DFT results

* Mn3Cu3Sn2 (P4mm): PBEsol density 8.873 g/cm³, mean distance to the nearest neighbour 2.680 Å, lattice constant a 3.808 Å, lattice constant c 7.651 Å, mean distance from the Cu site to its 12 nearest neighbours 2.695 Å
* Nb6CN2 (P312): PET-MAD-S 1.6 (machine-learned potential) (remark: without LO-TO splitting) highest zone-center phonon 578 cm-1